Calculated properties

When SnZrSi$_2$O$_7$ (C2, No. 5) is calculated with DFT (PBEsol) (remark: doubtful), the hole eff. mass (directional harmonic avg.) is 2.046 m_e. When SrTiV2O8 (P-3m1) is calculated with DFT (PBEsol) (remark: doubtful), the hole eff. mass (directional harmonic avg.) is 2.067 m_e. When ErSBr (Pmmn, No. 59) is calculated with HSE06+D3(BJ), the hole eff. mass (directional harmonic avg.) is 0.447 m_e and the largest on-site spin moment is 2.992 Bohr magnetons. We ran DFT-LDA on HfZr$_2$S$_6$ (C2/m, No. 12) and found that its hole eff. mass (directional harmonic avg.) is 0.739 m_e. We ran r2SCAN meta-GGA on Ag3Mg2BiO6 (C2/m) (remark: doubtful) and found that its hole eff. mass (directional harmonic avg.) is 1.173 m_e. When Na2Au2Se3S (Amm2) is calculated with optB88-vdW, the hole eff. mass (directional harmonic avg.) is 0.833 m_e. We ran r2SCAN meta-GGA on LaLu4AgS8 (R3m) and found that its hole eff. mass (directional harmonic avg.) is 1.014 m_e. We ran BLYP on Ba$_2$SrPbPt$_2$O$_6$ (Cm, No. 8) and found that its hole eff. mass (directional harmonic avg.) is 1.670 m_e. We ran HSE06 hybrid DFT on Na$_2$YScSe$_3$S (Pm, No. 6) and found that its hole eff. mass (directional harmonic avg.) is 0.446 m_e, its Hill shear modulus is 29.21 GPa, its VRH-averaged elastic modulus E is 71.94 GPa, its frequency of the highest optical mode at Γ in the computed cell is 279.6 cm-1, its enthalpy of mixing ΔH$_{mix}$ from the P2/m end members Na$_2$YScSe$_4$ and Na$_2$YScS$_4$ is 2.171 meV per atom and its isotropic Poisson ratio (VRH) is 0.231. We ran r2SCAN meta-GGA on MnRe$_3$Ga$_4$Si$_4$ (I4mm, No. 107) (remark: doubtful: the gap is so narrow that the bands may be inverted) and found that its hole eff. mass (directional harmonic avg.) is 0.288 m_e. When Mg$_2$Zn$_3$Se$_3$TeS (Cm, No. 8) is calculated with r2SCAN meta-GGA (remark: doubtful), the hole eff. mass (directional harmonic avg.) is 0.622 m_e. We ran r2SCAN meta-GGA on TiSiO$_4$ (P6$_3$mc, No. 186) (remark: doubtful) and found that its hole eff. mass (directional harmonic avg.) is 1.804 m_e. When CdTiTeO6 (P312) is calculated with DFT-LDA (remark: doubtful), the hole eff. mass (directional harmonic avg.) is 1.732 m_e. We ran r2SCAN meta-GGA on K4CdAs2 (R-3m) (at 4 GPa) (remark: doubtful) and found that its hole eff. mass (directional harmonic avg.) is 2.135 m_e. We ran TASK on CsRbCd$_2$As$_2$ (P$\bar{3}$m1, No. 164) and found that its hole eff. mass (directional harmonic avg.) is 0.108 m_e. We ran r2SCAN meta-GGA on Rb$_2$NaRhI$_5$Br (Cm, No. 8) and found that its hole eff. mass (directional harmonic avg.) is 1.246 m_e, its frequency of the highest optical mode at Γ in the computed cell is 214.8 cm-1 and its enthalpy of mixing ΔH$_{mix}$ from the P$\bar{3}$m1 end members Rb$_2$NaRhBr$_6$ and Rb$_2$NaRhI$_6$ is 1.606 meV per atom. When BeCd3Se4 (I-42m) is calculated with PBEsol+D3(BJ), the hole eff. mass (directional harmonic avg.) is 0.238 m_e. When HgZnSTe (I2$_1$2$_1$2$_1$, No. 24) is calculated with DFT (PBEsol) (remark: doubtful: the gap is so narrow that the bands may be inverted), the hole eff. mass (directional harmonic avg.) is 0.083 m_e. When LiAuPbTe2 (lithium gold lead telluride) (P2/c) is calculated with r2SCAN meta-GGA, the hole eff. mass (directional harmonic avg.) is 0.420 m_e and the frequency of the highest optical mode at Γ in the computed cell is 223.3 cm-1. When Si3CO8 (C2) is calculated with DFT-LDA, the hole eff. mass (directional harmonic avg.) is 2.099 m_e, the frequency of the highest optical mode at Γ in the computed cell is 1186 cm-1 and the enthalpy of mixing ΔH$_{mix}$ from the P41212 end members SiO$_2$ and CO$_2$ is 28.50 meV per atom. We ran r2SCAN meta-GGA on CaHfSi$_2$O$_7$ (C2, No. 5) (remark: doubtful) and found that its hole eff. mass (directional harmonic avg.) is 2.543 m_e. When BeCd4S5 (I-4m2) is calculated with TASK, the hole eff. mass (directional harmonic avg.) is 0.486 m_e. When Rb$_2$YScS$_4$ (P$\bar{3}$m1, No. 164) is calculated with r2SCAN+D3(BJ), the hole eff. mass (directional harmonic avg.) is 0.675 m_e. When H$_6$O$_2$ICl (R3m, No. 160) is calculated with TM (remark: doubtful), the hole eff. mass (directional harmonic avg.) is 2.103 m_e. When Mg$_3$BN$_3$ (P4/mmm, No. 123) is calculated with optB88-vdW (remark: doubtful: the gap is so narrow that the bands may be inverted), the hole eff. mass (directional harmonic avg.) is 0.823 m_e. When SnZn$_3$TeSe$_3$ (Pm, No. 6) is calculated with DFT (PBEsol) (remark: doubtful), the hole eff. mass (directional harmonic avg.) is 0.787 m_e. When Cd$_2$Zn$_4$S$_5$Se (R3m, No. 160) is calculated with vdW-DF-cx, the hole eff. mass (directional harmonic avg.) is 0.394 m_e. When GaAsSSe$_3$ (P1, No. 1) is calculated with DFT (PBEsol) (remark: doubtful), the hole eff. mass (directional harmonic avg.) is 0.338 m_e. When LuInSe$_2$ (R$\bar{3}$m, No. 166) is calculated with WC, the hole eff. mass (directional harmonic avg.) is 0.176 m_e. We ran WC on K$_6$PbGeSe$_6$ (Cm, No. 8) (remark: doubtful) and found that its hole eff. mass (directional harmonic avg.) is 0.641 m_e. When CaZnTa$_2$N$_2$O$_4$ (I$\bar{4}$2m, No. 121) is calculated with mBEEF, the hole eff. mass (directional harmonic avg.) is 0.393 m_e. We ran TM on Ga$_2$SnS (I$\bar{4}$2d, No. 122) and found that its hole eff. mass (directional harmonic avg.) is 0.140 m_e.